Simulation summary

Q: What does r2SCAN give for a two-dimensional (2D) nanosheet of Br4FeMn (remark: doubtful: the run may have ended in a false, metastable or unconverged electronic or spin state)?
A: The workfunction is 5.16 eV.

Q: What does PBE give for a sheet of HfZrSe2Te2?
A: The workfunction is 4.94 eV.

Q: What does r2SCAN give for a two-dimensional (2D) nanosheet of SSe3SnTi (uniaxial strain εxx = +2%, x ∥ shortest lattice vector)?
A: The workfunction is 6.13 eV.

Q: What does LDA give for a sheet of Ti2STe2Se (+1% biaxial strain in its plane)?
A: The workfunction is 5.26 eV.

Q: What does r2SCAN give for a two-dimensional (2D) nanosheet of ReS3SeW (remark: doubtful)?
A: The workfunction is 4.15 eV.

Q: What does rSCAN give for a two-dimensional (2D) nanosheet of S2Se2SnV (remark: doubtful)?
A: The workfunction is 5.70 eV.

Q: What does PBEsol+D3(BJ) give for a two-dimensional (2D) nanosheet of GeMgSe3 (remark: doubtful)?
A: The workfunction is 6.60 eV.

Task: estimate the PBEsol result for a two-dimensional (2D) nanosheet of CrSe4Ta (+1.6% uniaxial strain along the shortest lattice vector, other dimensions fixed).
Answer: workfunction 5.07 eV